First-principles data

formula  space group  case  functional  remark  EA [eV]
Ni2PtF8  C2/m  (001) surface, 8.3 Å film  r2SCAN+rVV10  not the ground state  5.39
monoclinic ordered InSe0.75S0.25  P2/m  nanosheet, N = 2 layers  HSE12s  -  4.30
Pb4Cd2S3Se3  C2/m  (010) surface, 18.5 Å film  LDA  -  4.24
rhombohedral AlLuMgO4(11-20) surface  R3m  5.0 Å slab  HISS  -  1.53
orthorhombic Mg2MnSe3(1 0 0) surface  Imm2  8.4 Å slab  r²SCAN  not the ground state  3.55
rhombohedral At2FLa  R3m  nanosheet, N = 4 layers  LDA  doubtful: the result may have an error that comes from the set-up or the analysis  3.90
hexagonal AlCOY(11-20) surface  P63mc  5.1 Å slab  PBEsol  -  2.90
rhombohedral Pb4Se4SnTe(11-20) surface  R-3m  8.7 Å slab  AM05  -  3.48
FI2La  -  nanosheet  PBEsol  -  3.80
tetragonal ordered In0.8Ga0.2P(1 0 0) surface  I-4  13.7 Å slab  HSE03  -  3.25
monoclinic MoS4Te2W2  Cm  nanosheet, 1 monolayer  r2SCAN+D3(BJ)  doubtful  3.33
orthorhombic CdPb3SeTe3(0 1 0) surface  Amm2  22.0 Å slab  PBEsol  doubtful: the cell's symmetry or starting geometry may have kept it from a lower structure  4.45
MgSiPAs  Cc  (010) surface, 4.1 Å film  HSE06  -  4.03
orthorhombic Ca2CdSb2(0 1 0) surface  Pnma  9.2 Å slab  PBEsol  -  3.43
Ge6Se8Sn  -  neutral tin-on-selenium antisite (Sn_{Se}) (next to 2 Ge and 1 Sn) in a sheet, cell size N_atoms = 30  r²SCAN  -  4.51
rhombohedral ordered Sc0.5Ga0.5N(10-10) surface  R-3m  3.6 Å slab  GAM  -  3.40
tetragonal CuFSeSr(1 0 0) surface  P4/nmm  8.0 Å slab  SOGGA  -  2.60
rhombohedral AlB3N4(11-20) surface  R3m  6.7 Å slab  PBEsol  -  3.48
GeSi2  I41/amd  (101) surface, 15.2 Å film, hydrogen-capped  r2SCAN+rVV10  -  3.61
tetragonal Ag2BGaS4(1 0 0) surface  I-4  13.7 Å slab  r²SCAN  -  4.41
monoclinic Sn2Te5(0 1 0) surface  C2/m  4.3 Å slab  BEEF-vdW  -  4.11
tetragonal Cl2Cs2F4Pt(1 0 0) surface  I4/mmm  10.4 Å slab  PBEsol  -  4.69
tetragonal AuC2K(1 1 0) surface  P4/mmm  9.0 Å slab  HSE12  -  2.55
monoclinic CoRhSe4Ti(0 1 0) surface  Cm  5.2 Å slab  HSE06  -  4.74
orthorhombic Pb5S2SeTe2(0 1 0) surface  Imm2  6.2 Å slab  HSEsol  -  3.05
rhombohedral BiCa2LaO6(11-20) surface  R-3  9.0 Å slab  PBEsol+D3(BJ)  -  3.70
orthorhombic strontium selenite(1 0 0) surface  Pnma  6.2 Å slab  r2SCAN+D3(BJ)-ATM  -  0.90
trigonal LaLi2NaP2(11-20) surface  P-3m1  10.7 Å slab  HSE12  -  2.45
monoclinic scandium vanadate(0 1 0) surface  P2/c  5.2 Å slab  r²SCAN  -  4.90
tetragonal magnesium boron nitride(1 1 0) surface  P4/mmm  8.7 Å slab  BLYP  -  2.85
LiO  P-6m2  (11-20) surface, 4.7 Å film  r²SCAN  -  2.32
rhombohedral ordered In0.5Ga0.5P(11-20) surface  R-3m  6.0 Å slab  HSE06  -  4.54